* ZrSiO4 in P63mc, (0001) in-plane biaxial strain of +2%: SevenNet-0 (machine-learned potential) total energy per atom referenced to zero strain 6.936 meV/atom, average in-plane stress (tensile positive) 2.365 GPa
* PbBr2, nanosheet, under an in-plane biaxial strain of +4.8%: MS2 total energy per atom referenced to zero strain 14.79 meV/atom, average in-plane stress (tensile positive) 0.853 N/m
* ordered HgSe0.8Te0.2 in I-4m2, uniaxial strain ε = -1% along [001]: Stillinger-Weber (force field) total energy per atom referenced to zero strain 0.321 meV/atom, σ_uniaxial (tensile > 0) -0.351 GPa
* ordered TaAs0.5P0.5 in Imm2, uniaxial strain ε = +4.5% along [010]: PBE total energy per atom referenced to zero strain 20.60 meV/atom, σ_uniaxial (tensile > 0) 8.908 GPa